Calculated properties

Q: What does GGA-PBEsol give for the (001) surface of Sr2AuC (Cmcm) (5.0 Å film)?
A: The γ$_{surf}$ is 0.57 J m-2.

Task: estimate the SevenNet-0 (machine-learned potential) result for the (010) surface of Ni2GeSi (P21/m) (5.1 Å film).
Answer: γ$_{surf}$ 1.28 J m-2

Q: What does GGA-PBE give for the (010) surface plane of ordered In$_{0.25}$Ga$_{0.5}$Al$_{0.25}$P (Cm) (5.9 Å thick film)?
A: The γ$_{surf}$ is 0.76 J m-2.

Q: What does PET-MAD-S 1.6 (machine-learned potential) give for the (010) surface plane of BaH$_{2}$ (Pnma) (6.2 Å thick film)?
A: The γ$_{surf}$ is 0.54 J m-2.

Task: estimate the GGA-PBEsol result for the (110) surface plane of NbP (I4$_{1}$md) (4.7 Å thick film).
Answer: γ$_{surf}$ 2.30 J m-2

Q: What does GGA-PBE give for the (010) surface plane of In$_{3}$Ag$_{2}$Au$_{3}$Pd$_{4}$ (Imm2) (18.9 Å thick film)?
A: The γ$_{surf}$ is 0.93 J m-2.

Q: What does r²SCAN give for the (100) surface of LuNi2B2C (I4/mmm) (6.9 Å film) (remark: doubtful: it includes the strain energy of another functional's geometry)?
A: The γ$_{surf}$ is 2.50 J m-2.

Q: What does LDA give for the (110) surface plane of CaB$_{6}$ (Pm-3m) (14.7 Å thick film) (remark: doubtful: it includes the strain energy of another functional's geometry)?
A: The γ$_{surf}$ is 3.23 J m-2.